Hf1 Pt1 S6 Zr1, neutral S-on-Pt antisite in a sheet, supercell size: 36 atoms by r2SCAN+rVV10 (remark: doubtful) → EA 5.06 eV
Cd1 Hg1 S1 Se1 (space group Pmm2) by Stillinger-Weber (force field) → atomic volume 26.4 Å3/atom